Calculated properties

| Compound | Space group | System | Functional | Result |
|---|---|---|---|---|
| La₃N₃Ni₂P₂ | I4/mmm, tetragonal | neutral N vacancy (next to 6 La), 50-atom host supercell | r2SCAN meta-GGA | electronic density of states near the Fermi level (within about 0.4 eV) 0.273 states/eV per atom; spin polarization around the Fermi energy -3.66 %; net magnetic moment of the simulation cell (spin only) 0.989 μB; maximum atom-resolved spin moment 0.034 μB |
| Ca₃Ga₂InZn₉ | Fmm2, orthorhombic | - | BEEF-vdW | electronic density of states near the Fermi level (within about 0.4 eV) 0.414 states/eV per atom |
| AlIrV₆ | Pm3̄, cubic | neutral H interstitial defect, 32-atom host supercell | MS-PBEl | electronic density of states near the Fermi level (within about 0.4 eV) 0.865 states/eV per atom |
| NiAs-type AlP | - | neutral antisite Al on the P sublattice, 72-atom host supercell | TASK | electronic density of states near the Fermi level (within about 0.4 eV) 0.105 states/eV per atom |
| AgGa2Se4 | I-4 | - | DFT (PBEsol) | electronic density of states near the Fermi level (within about 0.4 eV) 0.627 states/eV per atom |
| CuMg₂ | Fddd, orthorhombic | - | r2SCAN meta-GGA | electronic density of states near the Fermi level (within about 0.4 eV) 0.310 states/eV per atom |
| Ni₃W | I4/mmm, tetragonal | neutral Ni vacancy (site 1 of 2), 36-atom host supercell | DFT (PBEsol) | electronic density of states near the Fermi level (within about 0.4 eV) 0.696 states/eV per atom |
| RuSiY | P4/nmm, tetragonal | neutral Si vacancy, 24-atom host supercell | vdW-DF-cx | electronic density of states near the Fermi level (within about 0.4 eV) 0.751 states/eV per atom |
| Cu₃Pt | I4/mmm, tetragonal | Au atom occupying a Cu lattice site (site 2 of 2), 1 out of 24 | mBEEF | electronic density of states near the Fermi level (within about 0.4 eV) 0.371 states/eV per atom |
| InO₄Pd₂ | C2/c, monoclinic | Sn atom occupying an In lattice site, 1 out of 4 | DFT (PBEsol) | electronic density of states near the Fermi level (within about 0.4 eV) 0.217 states/eV per atom |
| AgAlMo₃Nb₃ | R3, rhombohedral | neutral antisite Nb on the Ag sublattice, 32-atom host supercell | HSE06 hybrid DFT | electronic density of states near the Fermi level (within about 0.4 eV) 0.776 states/eV per atom |
| S₃Ti₂ | R3̄, rhombohedral | Sn atom occupying a Ti lattice site (site 2 of 3), 1 out of 12 | HSE06 hybrid DFT | electronic density of states near the Fermi level (within about 0.4 eV) 0.363 states/eV per atom |
| Au₃Ca₂Ga₄In | P4̄m2, tetragonal | neutral antisite Ca on the Au sublattice (5-fold site), 30-atom host supercell | r2SCAN+D3(BJ)-ATM | electronic density of states near the Fermi level (within about 0.4 eV) 0.373 states/eV per atom |
| Ti2TaNbC2 | P3m1 | - | r2SCAN+D3(BJ)+SOC | electronic density of states near the Fermi level (within about 0.4 eV) 0.654 states/eV per atom |
| YTiPt6 | P4/mmm | neutral Pt vacancy (next to 8 Pt and 4 Ti), 32-atom cell | r2SCAN meta-GGA | electronic density of states near the Fermi level (within about 0.4 eV) 0.473 states/eV per atom |
| ordered PtS₀.₂₅Se₁.₂₅Te₀.₅ | P3m1, trigonal | - | HSE03 | electronic density of states near the Fermi level (within about 0.4 eV) 0.243 states/eV per atom |